Computed values

The etch step (*O)Si(OH)3 + H2O(g) + H2O(g) → *OH + H2O(g) + Si(OH)4(g) (H2O breaking the last Si-O back bond, with a second H2O as the proton's relay; once the site has reacted with 2 H2O) on α-quartz SiO2(10-10) with 7.6 vicinal silanols per nm² (1.31 nm² cell) was studied in transition-state theory on RPBE//r²SCAN+rVV10 (remark: r2SCAN+rVV10 missed its lab check on barriers; a higher saddle may lie on the way; other bonds change too), where its decadic logarithm of the barrier-crossing rate constant in s⁻¹ from the adsorbed state at 25 °C equals -14.3, its decadic logarithm of the barrier-crossing rate constant in s⁻¹ from the adsorbed state at 250 °C equals -3.2 and its decadic logarithm of the barrier-crossing rate constant in s⁻¹ from the adsorbed state at 600 °C equals 2.6. The etch step (*Ge)SiHF2 + HF(g) + H2O(g) → *GeH + H2O(g) + SiHF3(g) (HF breaking the last Si-Ge back bond, with H2O as the proton's relay) on Ge(111) surface with each topmost Ge atom bonded to one H atom (1.25 nm² cell) was studied in transition-state theory on HSE06-D3(BJ)//r²SCAN+rVV10 with a ωB97M-V cluster correction (remark: r2SCAN+rVV10 missed its lab check on barriers; a lower path may exist; other bonds change too), where its decadic logarithm of the barrier-crossing rate constant in s⁻¹ from the adsorbed state at 25 °C equals -7.0, its decadic logarithm of the barrier-crossing rate constant in s⁻¹ from the adsorbed state at 250 °C equals 0.7 and its decadic logarithm of the barrier-crossing rate constant in s⁻¹ from the adsorbed state at 600 °C equals 4.8. Within transition-state theory on rev-vdW-DF2//r²SCAN+rVV10, the etch step (*N)2(*NH)SnF + HF(g) + H2O(g) → (*N)2SnF2···*NH2 + H2O(g) (HF adding across the Sn-N back bond (to *NH), with H2O as the proton's relay; Sn in place of the reacting Si atom) on (0001) face of beta-Si3N4 carrying 6.0 NH2 and 6.0 NH groups per square nanometer (1.50 nm² cell) (remark: r2SCAN+rVV10 missed its lab check on barriers; a lower path may exist) is found to have a decadic logarithm of the barrier-crossing rate constant in s⁻¹ from the adsorbed state at 25 °C of -5.2, a decadic logarithm of the barrier-crossing rate constant in s⁻¹ from the adsorbed state at 250 °C of 2.1 and a decadic logarithm of the barrier-crossing rate constant in s⁻¹ from the adsorbed state at 600 °C of 6.0. The reaction PCl3(g) → PCl2* + Cl* (dissociative adsorption; PCl2 goes to the Si adatom and Cl to the Si rest atom) at an adatom and the nearest rest atom (bare Si and bare Si) on clean Si(111)-2×2 with adatoms (1.54 nm² cell) was studied in transition-state theory on HSE06-D3(BJ)//r²SCAN+rVV10 (remark: r2SCAN+rVV10 missed its lab check on barriers), where its log k (base 10, s⁻¹) referenced to the adsorbed state, T = 800 °C equals 10.3 and its log k (base 10, s⁻¹) referenced to the adsorbed state, T = 1000 °C equals 10.5. Within transition-state theory on r²SCAN+rVV10, the etch step (*Ge)GeCl3 + *Ge-Cl → *Ge + *Ge + GeCl4(g) (GeCl4 leaving, with a neighbour's Cl; once the site has reacted with 2 Cl2) on Si0.5Ge0.5(100)-(2×1) surface, each dimer atom capped by one Cl (at a site where one Ge atom starts bonded to Cl at 2.17, Cl at 2.17, Cl at 2.18, Ge at 2.57 Å, 1.22 nm² cell) (remark: this method missed its lab check on barriers; a lower path may exist; includes the strain of a crowded layer; one random arrangement of the alloy) is found to have a decadic logarithm of the reaction rate constant in s⁻¹ for an intermediate passing over the barrier at 25 °C of 3.3, a decadic logarithm of the reaction rate constant in s⁻¹ for an intermediate passing over the barrier at 250 °C of 7.4 and a decadic logarithm of the reaction rate constant in s⁻¹ for an intermediate passing over the barrier at 600 °C of 9.5.